bare Ta(110), surface Ta atom (bonded to 10 Ta, and to Cl and Al of the adsorbate; level with the adsorbate-free surface's top heavy atom) beside reacted AlMe2Cl (split into C2H5Al (on Ta), H (on Ta) and Cl (on Ta)), coverage 0.81 per nm² | r²SCAN on r²SCAN+rVV10 geometries (remark: other products may be lower) | net Bader charge of the tantalum atom in the ground state: 0.12 e | Bader atomic charge q(Ta) in the core-hole final state, hole charge counted: -0.61 e
one Ta interstitial in carbon-doped oxide (SiCOH) with one in four bridges being CH2, q = 0, mean over supercells | DFT (r2SCAN) (remark: the glass is a bond-switching model) | Bader atomic charge of Ta at the TS of the hop: 1.35 e | total magnetization at the diffusion saddle point: 1 μB | closest-atom distance from Ta in the transition-state configuration for migration: 1.87 Å | network deformation energy of the glass in the activated state of the diffusion hop: 7.19 eV
ZrC (Fm-3m), Ta on Zr's site | DFT (r2SCAN) | Bader charge on Ta: 2.06 e | μ(Ta): 0 μB | defect relaxation volume: -4.7 Å³ | shortest tantalum-carbon distance: 2.28 Å
(0001)-oriented hexagonal La2O3 with a hydroxylated surface carrying 10.0 OH sites per nm², Ta atom (in C6H18N3Ta; bonded to 3 N, and to 3 O of the surface) of the adsorbed product of the step O-H* + O-Ta(NMe2)4* → (O)2Ta(NMe2)3* + HNMe2 (earlier: Ta(NMe2)5 binds at O-H and loses NMe2 as HNMe2), adsorbate coverage of 0.83 per nm² | r²SCAN on r²SCAN+rVV10 geometries (remark: one of several forms of this termination; the surface is metastable, as it has a lower form; the product may have lower forms; a little less sure, as it converged slowly) | Bader atomic charge q(Ta) in the core-hole final state, hole charge counted: 2.53 e | adsorbate Bader electron gain in the core-hole state (overstates charge transfer): 0.53
adsorbate-free (111) surface of CoSi2 with Si/Co/Si as its top three atomic layers, Ta atom (bonded to 5 F, and to Co and Si of the surface) of intact adsorbed TaF5, adsorbate coverage of 0.91 per nm² | r²SCAN on r²SCAN+rVV10 geometries (remark: partly dissociated, with a bond stretched by over 18%) | net Bader charge of the tantalum atom in the ground state: 2.57 e | Bader atomic charge q(Ta) in the core-hole final state, hole charge counted: 2.15 e | adsorbate Bader electron gain in the core-hole state (overstates charge transfer): 1.20
HfZrO4 (Pc), Ta on Hf's site next to a vacancy of O, polar orthorhombic phase, Hf and Zr in alternate (001) planes, charge -1, on the O site with 2 Hf at 2.12 to 2.24 Å and 2 Zr at 2.15 to 2.26 Å, atom: Ta with 6 O at 1.96 to 2.63 Å, part of the defect | DFT (r2SCAN) (remark: the vacancy's electrons may be shared out unevenly) | net Bader charge on Ta in the ground state: 1.73 e
monoclinic HfO2 (#14), (Si_{Hf} + Ta_{Hf}) complex, charge -1, atom: Ta with 7 O at 1.98 to 2.25 Å, part of the defect | DFT (r2SCAN) | net Bader charge on Ta in the ground state: 2.88 e
bare θ-TaN(0001), ending in Ta, surface Ta atom (bonded to H and 3 N, and to O and C of the adsorbate; level with the adsorbate-free surface's top heavy atom) beside reacted acetic acid (split into C2H3O (on Ta), O (on Ta) and H (on Ta)), adsorbate coverage of 1.12 per nm² | r²SCAN on r²SCAN+rVV10 geometries (remark: the surface is metastable, as it has a lower form; other products may be lower) | net Bader charge of the tantalum atom in the ground state: 1.31 e | Bader atomic charge q(Ta) in the core-hole final state, hole charge counted: 0.78 e